α-cristobalite SiO₂(101) with 4.9 F atoms per nm², ligand transfer F* + Zn(CH3)2 → CH3* + ZnF(CH3), which hands CH3 to a top Si atom (originally bonded to 3 O and 1 F), 1.63 nm² surface cell by ωB97M-V//r²SCAN+rVV10 with a CCSD(T) cluster correction (remark: r2SCAN+rVV10 missed its lab check on barriers) => activation barrier (from the adsorbed state) 1.28 eV, transition-state energy (relative to the separated reactants) 0.91 eV, reverse barrier (from the adsorbed products) 1.07 eV, overall barrier (largest rise from any state to a later one, desorption included) 1.28 eV
gas-phase protolysis MoO2Cl2 + (CH3)2NNH2 → MoO2(CH3N(CH3)NH)Cl + HCl by transition-state theory with Eckart tunneling on ωB97M-V//ωB97X-D3(BJ) (remark: this method missed its lab check on rates) => log10 of the rate constant in cm³ molecule⁻¹ s⁻¹ (100 °C, high-pressure limit) -17.6, log10 of the rate constant in cm³ molecule⁻¹ s⁻¹ (200 °C, high-pressure limit) -17.2, log10 of the rate constant in cm³ molecule⁻¹ s⁻¹ (300 °C, high-pressure limit) -16.9, log10 of the rate constant in cm³ molecule⁻¹ s⁻¹ (400 °C, high-pressure limit) -16.6
ScAu2In [Fm-3m], r2SCAN structure by HSE => mean Fermi velocity 9.62 ×10⁵ m/s
neutral B atom interacting with a neutral Ag atom in vacuum, lowest electronic state found, relative to the separated-atom limit by scalar-relativistic ωB97M-V (remark: not checked against measurements) => interaction energy (0.9 Å apart) 57.49 eV, interaction energy (1 Å apart) 34.25 eV, interaction energy (1.1 Å apart) 20.60 eV, interaction energy (1.2 Å apart) 12.29 eV, interaction energy (1.3 Å apart) 7.071 eV, interaction energy (1.4 Å apart) 3.718 eV
oxygen-deficient ferroelectric o-phase HfO₂ (Pca2_1), uncompensated, O-site vacancy fraction 1.56%, zero external stress, Hf₃₂O₆₃ periodic cell, one domain, index 1 for the long axis and 3 for the polar axis, pointing along P relative to fluorite by r²SCAN (remark: not checked against measurements) => piezoelectric constant d33 -2.0 pm/V, piezoelectric constant d31 -3.2 pm/V, piezoelectric constant d32 -1.7 pm/V, piezoelectric constant d15 -2.9 pm/V, piezoelectric constant d24 6.5 pm/V, piezoelectric constant d33,f of a clamped film (along c) -3.48 pm/V
gaseous InCl2(NEt2), name: dichloro(diethylamido)indium by PBE0-D3(BJ)//ωB97X-D3(BJ) (remark: not checked against measurements; the ion is at best metastable) => adiabatic ionization energy 7.60 eV
Si(100)-(2×1) with coadsorbed NH₂ and H (one pair per dimer, all NH₂ along one edge of the dimer row), band of the symmetric N-H stretch of NH2 bonded to Si (one mode per cell) at the reacting site after the step N-H* + SiMe3(NMe2) → N-SiMe3* + HNMe2, cell area 1.2 nm² by GGA-PBEsol (remark: the product may have lower forms) => harmonic wavenumber 3381 cm-1
the reaction CH3CHCHC* → CH2CHCHC* + H* on Si-terminated C54-TiSi2(111) by rev-vdW-DF2 (remark: not checked against measurements; the surface itself rearranges) => reaction energy (each species adsorbed separately) 0.13 eV
bare Mo(110), reaction [C5H13O2Si]* + Mo(CO)6 → [C5H13O2Si]Mo(CO)5* + CO at a full inhibitor layer of trimethoxy(propyl)silane (bound by Si(nPr)(OMe)3 → SiC5H13O2* + CH2O* + ½ H2; 2.0 per nm²), 1.54 nm² cell, gas at 10 Pa by transition-state theory on optB88-vdW//r²SCAN+rVV10 (remark: not checked against measurements; from a constrained structure, not a true saddle; the top may be a constrained point on the way into the layer; with estimated vibrations) => Arrhenius activation energy of the reaction from the adsorbed state (250 °C) 0.94 eV, log10 of the rate constant of the reaction from the adsorbed state in s⁻¹ (250 °C) 1.8, log10 of the reverse rate constant in s⁻¹ (250 °C) 0.6, log10 of the reaction probability per collision (250 °C) -9.5
gas-phase reaction HfCp2Me2 + H2O → HfCp2Me(OH) + CH4 by transition-state theory on ωB97M(2)//PBE0-D3(BJ) (remark: not checked against measurements; the barrier from the reactants' complex may be much higher) => log10 of the rate per molecule in s⁻¹ under 100 Pa of the co-reactant (200 °C) -2.9, log10 of the rate per molecule in s⁻¹ under 100 Pa of the co-reactant (300 °C) -2.1, log10 of the rate per molecule in s⁻¹ under 100 Pa of the co-reactant (400 °C) -1.6
Ba₅Sn₃ [I4/mcm, no. 140], structure optimized with r2SCAN by r²SCAN + Boltzmann transport with a constant mean free path (remark: this method missed its lab check; its Fermi surface is small, so slight doping could change this greatly; the bands' parts of the mean Hall coefficient nearly cancel, so unequal scattering could change even its sign; so anisotropic that a polycrystal's value can lie far from the mean) => apparent carrier density from the size of the mean Hall coefficient at 295 K 0.309 ×10²² cm⁻³, Hall mobility at 295 K per nm of mean free path 1.09 cm²/(V s)
neutral He atom interacting with a neutral Os atom in vacuum, lowest-energy state found, zero impact parameter, as a function of c.m. collision energy by scalar-relativistic r²SCAN (remark: not checked against measurements; lacks spin-orbit coupling, which matters here) => distance of closest approach (at 1 eV) 1.792 Å, distance of closest approach (at 3 eV) 1.371 Å, distance of closest approach (at 10 eV) 1.110 Å, distance of closest approach (at 30 eV) 0.895 Å, distance of closest approach (at 100 eV) 0.663 Å
amorphous In-Zn oxide (In:Zn = 2:1), O atom (bonded to 2 In and 1 Zn; 1.73 Å from the defect) at interstitial H (charge +1; as a hydroxyl; nearest metals Zn at 2.4 Å, In at 2.7 Å, In at 2.7 Å, Zn at 2.8 Å and In at 2.9 Å) by r²SCAN (remark: such values missed their lab check; a learned potential made the glass; includes a lasting rearrangement of the glass) => quadrupole coupling C_Q of ¹⁷O 2.11 MHz, field-gradient asymmetry η 0.27
oxygen-deficient ferroelectric o-phase ZrO₂ (Pca2_1), uncompensated, O-site vacancy fraction 1.56%, uniform P → −P switching, O through the cation planes via Pbcm, unstressed Zr₃₂O₆₃ cell by GGA-PBEsol (remark: not checked against measurements) => switching barrier 124.1 meV per formula unit, energy of the reversed state relative to the start, with the dopants left in place 0.1 meV per formula unit, spontaneous polarization (half the charge switched along c) 65.3 μC/cm²
β-Si₃N₄(0001) surface without terminating groups, etch step CF3I(g) → CF2 (on 1 N) + F (on 1 Si) + I (on 1 Si) (CF3I breaking its C-I bond), 1.50 nm² surface cell by transition-state theory on rev-vdW-DF2//r²SCAN+rVV10 (remark: not checked against measurements; the surface is metastable, as it has a lower form) => log10 of the rate of crossing the barrier in s⁻¹ (from the gas at 1 Torr, per free site, 250 °C) -1.2, log10 of the rate of crossing the barrier in s⁻¹ (from the gas at 1 Torr, per free site, 600 °C) 0.0, log10 of the rate constant of crossing the barrier in s⁻¹ (from the adsorbed state, 25 °C) -10.5, log10 of the rate constant of crossing the barrier in s⁻¹ (from the adsorbed state, 250 °C) -0.4, log10 of the rate constant of crossing the barrier in s⁻¹ (from the adsorbed state, 600 °C) 5.0
amorphous phase of In-Ga-Zn-O with 4:1:1 cation stoichiometry, In atom (bonded to 5 O and 1 H; to 5 O without the defect; 2.10 Å from the defect) at an O vacancy holding two H (charge 0; as two H on metals; the missing O was bonded to 3 In and 1 Zn; nearest metals In at 2.1 Å, In at 2.1 Å, In at 2.1 Å, In at 3.3 Å and In at 3.8 Å) by LAK on r²SCAN geometries (remark: such values missed their lab check, which had only other elements; a learned potential made the glass; includes a lasting rearrangement of the glass) => quadrupole coupling C_Q of ¹¹⁵In -117 MHz
near-interfacial H_i defect in an a-Al₂O₃/a-InGaZn₄O₇ stack, d = 1.5 Å from interface 2 into a-Al₂O₃, bonding: 1 O (q = +1), 2 In (q = -1) by HSE (remark: one site in one model; shallow levels aren't counted) => stable charge across the gap of amorphous InGaZn4O7 1 e
indium zinc oxide (amorphous, 5 In per 1 Zn), In atom (bonded to 6 O; 2.88 Å from the defect) at interstitial H (charge -1; as a hydroxyl; nearest metals In at 2.7 Å, In at 2.8 Å, In at 2.8 Å, In at 2.8 Å and In at 2.9 Å) by HSE06 on r²SCAN geometries (remark: such values missed their lab check, which had only other elements; a learned potential made the glass; metals trap two of the electrons, and in HSE06 such forms are almost never as stable as charge +1; includes a lasting rearrangement of the glass) => quadrupole coupling C_Q of ¹¹⁵In 304 MHz
an O vacancy in amorphous Ga2O3 by r²SCAN + transition-state theory (remark: a learned potential made the glass; not checked against measurements) => standard deviation over samples of the activation energy of the defect's diffusivity (charge +2, 100 to 400 °C) 0.25 eV
H2S adsorbed on chlorinated rutile TiO2(110), with 2.6 terminal Cl and 2.6 bridging Cl per nm², coverage 0.87 per nm², intact by RPBE-D3//r²SCAN+rVV10 (remark: not checked against measurements; depends on the slab's thickness) => adsorption energy (negative if bound) -0.74 eV
tetragonal-phase (P4mm) PbTiO₃(001) with SrO-terminated SrRuO₃(001) top and bottom contacts shorted together, thickness 17 cation planes, terminated by TiO₂, in-plane biaxial strain -1%, SrRuO₃ in the cubic perovskite structure strained to match the ferroelectric, abrupt junctions, single-domain state by spin-polarized r²SCAN+rVV10 on geometries relaxed without spin (remark: the same calculation in r2SCAN+rVV10 missed its lab check; sensitive to spin; carriers spilled into the film in r2SCAN+rVV10, so barriers and fields reflect a pinned band edge, not the interface; includes any change in the interface's bonding) => change in the electron barrier on polarization switching (pointing away from the electrode minus toward it) 1.51 eV
gaseous Al(N(CH3)2)2(iPr-amd), 10 Pa in 100 Pa of N2, iPr-amd: N,N'-diisopropylacetamidinate by unimolecular rate theory on CCSD(T)//PBE0-D3(BJ) (remark: the same calculation in ωB97M-V missed its lab check on main-group rates) => log10 of the total one-step unimolecular decomposition rate in s⁻¹ (100 °C) -13.6, log10 of the total one-step unimolecular decomposition rate in s⁻¹ (200 °C) -7.7, log10 of the total one-step unimolecular decomposition rate in s⁻¹ (300 °C) -4.3, log10 of the total one-step unimolecular decomposition rate in s⁻¹ (400 °C) -1.8, temperature at which the total one-step unimolecular decomposition rate reaches 0.01 s⁻¹ 390 °C
La₇Os₄C₉ [C2/m, no. 12], r2SCAN-relaxed structure, b < c < a by HSE => mean Fermi velocity 2.82 ×10⁵ m/s
wurtzite gallium mononitride [P6₃mc, no. 186], N-on-Ga antisite (N_Ga), spin-polarized, total moment 1 μB at charge state +1 and 0 μB at charge state 0 by HISS + one-dimensional multiphonon theory with HSE06 coupling (remark: other routes probably dominate; depends on where the coupling is taken; such values missed their lab check badly, and real capture can be far faster) => direct multiphonon capture cross-section at 300 K (electron capture at charge +1) 2.6e-21 cm²
Ta(CH₃)₂(NH₂)Cl₂* dissociation to Ta(CH₃)₂(NH)Cl₂* + H* over ε-TaN(101̄1) with N termination by r²SCAN+rVV10//rev-vdW-DF2 (remark: the same calculation in rev-vdW-DF2 missed its lab check; a reactant or product has no intact minimum) => activation barrier from the adsorbed reactant 1.24 eV
bilayer of α-In2Se3 (fourfold side down) on α-In2Se3 (fourfold side up) in AcBbA AbBcA stacking, 8 GPa out-of-plane compression, bottom-to-top site notation, anions capitalized by rev-vdW-DF2 (remark: not checked against measurements; a layer's own planes slip at some shifts, so it may keep its form only by symmetry; the stacking is a saddle in r2SCAN+rVV10 once the layers' own planes may shear; sensitive to the choice of valence shells) => energy (enthalpy) relative to AcBbA BcCaB stacking 650.09 meV per unit cell, interlayer spacing between the facing atomic planes 3.154 Å
B1 MgO with 4 substitutional Be on the Mg sublattice per 16-formula-unit supercell, one quasi-random cell, (111) film at +2% biaxial strain, space group P1, pseudocubic axes a ≤ b ≤ c, single domain at 0 K and fixed strain by GGA-PBEsol (remark: the same calculation in r2SCAN+rVV10 missed its lab check; for one orientation of the dopants; r2SCAN+rVV10 misses the rise in permittivity seen in real (Be,Mg)O films) => lowest principal static permittivity 9.78, middle principal static permittivity 10.4, highest principal static permittivity 12.2
sublimation Fe2(C4H14NSi2)4(s) → Fe2(C4H14NSi2)4(g) (C4H14NSi2 has SMILES C[SiH](C)[N-][SiH](C)C), 1 formula unit per primitive cell of the P1̄ molecular crystal by PBE0-D4//rev-vdW-DF2 (remark: the same calculation in rev-vdW-DF2 missed its lab check on differences between like compounds; the crystal's bond lengths may be wrong, to judge by measurements) => static sublimation energy (no vibrations) 149.2 kJ/mol, sublimation enthalpy at 298 K (estimated as the static energy minus 2RT) 144.2 kJ/mol, D4 dispersion part of the static sublimation energy 177.1 kJ/mol
Nb₅Pd₄As₄ [I4/m, no. 87], structure optimized with r2SCAN by HSE06 + Boltzmann transport with a constant mean free path (remark: not checked against measurements) => transverse orbital magnetoresistance Δρ/ρ (averaged over three axes, with field times mean free path at 100 T nm) 2.1 %, transverse orbital magnetoresistance Δρ/ρ (averaged over three axes, with field times mean free path at 1000 T nm) 63 %, longitudinal orbital magnetoresistance Δρ/ρ (averaged over three axes, with field times mean free path at 100 T nm) 0.88 %, longitudinal orbital magnetoresistance Δρ/ρ (averaged over three axes, with field times mean free path at 1000 T nm) 20 %
α-PbO2-type TiO2 with 2 V for Ti and 2 N for O in 8 formula units, lowest arrangement found, stress-free by LDA (remark: the same calculation in r2SCAN+rVV10 missed its lab check; these methods wrongly put other TiO2 phases below rutile; the α-PbO2-type cell's phonons weren't tested) => energy relative to the rutile phase -18.3 meV per formula unit
alpha-Al2O3 [R-3c], S on O's site, net spin 1 μB at charge +5 and 0 μB at charge +4 by HISS (remark: it has rearranged away from the named sites; an unsure charge correction; such barriers missed their lab check, and real ones can be far lower) => classical capture barrier from the configuration-coordinate curves (hole capture at charge +4) 0.00 eV, Marcus capture barrier (hole capture at charge +4) 0.00 eV
bare Ru(0001), reaction Hf(OtBu)4 → Hf(OtBu)3* + OtBu* (Hf(OtBu)4 = tetrakis(tert-butoxo)hafnium) at a full inhibitor layer of trimethoxy(propyl)silane (bound by Si(nPr)(OMe)3 → SiC6H15O3* + ½ H2; 1.9 per nm²), less one molecule per cell,, 1.57 nm² cell by r²SCAN+rVV10 => Bader charge of the reacting Hf atom at the transition state 2.42 e, Bader charge of the reacting O atom at the transition state -1.10 e